First-principles data

Zn4GaAl3 (space group R-3m) by r2SCAN -> theoretical density 5.58 g/cm^3, cohesive energy (E_coh) 2.39 eV per atom, D(EF) 0.294 per eV per atom
C14 Co₂Mg (space group P6₃/mmc) by r2SCAN -> theoretical density 6.00 g/cm^3, cohesive energy (E_coh) 3.68 eV per atom, D(EF) 0.77 per eV per atom